Calculated properties

[PBE+D3(BJ)] monoclinic ordered GaSe0.5S0.5 (Cm, monoclinic): average interlayer spacing = 7.827 Å
[PBE+D3(BJ)] WMoS2Se2 (Cm): average interlayer spacing = 6.214 Å
[r2SCAN+D3(BJ)] SnGeSSe3 (Pm): average interlayer spacing = 6.089 Å
[rev-vdW-DF2] monoclinic PdPtSe2S2 (Pc, monoclinic) (remark: doubtful: the result may have an error that comes from the set-up or the analysis): average interlayer spacing = 7.818 Å
[PBE+D3(BJ)] monoclinic WReS4 (Pm, monoclinic): average interlayer spacing = 6.030 Å
[PBE+D3(BJ)] monoclinic ordered Mg0.5Cd0.5ClBr (Cm, monoclinic): average interlayer spacing = 6.102 Å
[PBE+D3(BJ)] HfSnS2Se2 (Pm): average interlayer spacing = 5.967 Å
[PBE+D3(BJ)] monoclinic ordered YCI0.5Br0.5 (Cm, monoclinic): average interlayer spacing = 10.10 Å
[r2SCAN+D3(BJ)] monoclinic Sn3SSe5 (Cm, monoclinic): average interlayer spacing = 6.199 Å
[PBE+D3(BJ)] monoclinic ordered Zr0.5Ti0.5Se2 (P2/m, monoclinic): average interlayer spacing = 5.927 Å
[rev-vdW-DF2] monoclinic ordered MoTe1.5S0.5 (Cm, monoclinic): average interlayer spacing = 6.945 Å
[PBE+D3(BJ)] monoclinic ordered WS0.5Se1.5 (C2/m, monoclinic): average interlayer spacing = 6.329 Å
[PBE+D3(BJ)] monoclinic BiSbSeTe2 (C2/m, monoclinic): average interlayer spacing = 9.861 Å
[PBE+D3(BJ)] monoclinic MoSeTe (Cm, monoclinic): average interlayer spacing = 6.642 Å
[rev-vdW-DF2] 2H-tungsten ditelluride, nanosheet, 2 layers (remark: doubtful): average interlayer spacing = 7.106 Å
[PBE+D3(BJ)] monoclinic ordered SiAs0.5P0.5 (Cm, monoclinic): average interlayer spacing = 6.600 Å
[rVV10] monoclinic ordered FeS0.5Se0.5 (P2_1/m, monoclinic) (remark: doubtful): average interlayer spacing = 5.304 Å
[PBE+D3(BJ)] Sb4SSe2Te3 (Cm): average interlayer spacing = 9.644 Å
[PBE+D3(BJ)] HfZrS4 (P2/m): average interlayer spacing = 5.731 Å
[rVV10] monoclinic ordered Sn0.5Ge0.5Sb2Se2Te2 (Cm, monoclinic): average interlayer spacing = 13.59 Å
[PBE+D3(BJ)] monoclinic ordered BiSbS1.5Te1.5 (Cm, monoclinic): average interlayer spacing = 9.647 Å
[PBE+D3(BJ)] monoclinic MoW2S4Se2 (Cm, monoclinic): average interlayer spacing = 6.137 Å
[PBE+D3(BJ)] Sn2S3Se (Cm): average interlayer spacing = 5.872 Å
[PBE+D3(BJ)] BiSb3Se2Te4 (Cm): average interlayer spacing = 9.781 Å
[PBE+D3(BJ)] monoclinic Pb3MgI8 (P2/m, monoclinic): average interlayer spacing = 6.931 Å
[r2SCAN+D3(BJ)] monoclinic ordered In0.5Ga0.5S0.5Se0.5 (Cm, monoclinic): average interlayer spacing = 8.150 Å
[PBE+D3(BJ)] monoclinic Ni2CuI6 (C2/m, monoclinic) (remark: not the ground state): average interlayer spacing = 6.375 Å
[PBE+D3(BJ)] monoclinic MoHfS4 (Pm, monoclinic): average interlayer spacing = 5.858 Å
[r2SCAN+D3(BJ)] monoclinic WSSe (Cm, monoclinic): average interlayer spacing = 6.400 Å
[PBE+D3(BJ)] monoclinic ordered ZrSnS2.5Se1.5 (Pm, monoclinic): average interlayer spacing = 5.871 Å
[PBE+D3(BJ)] W5S6Se4 (Cm): average interlayer spacing = 6.230 Å
[PBE+D3(BJ)] monoclinic TaHfSe4 (C2/m, monoclinic): average interlayer spacing = 6.093 Å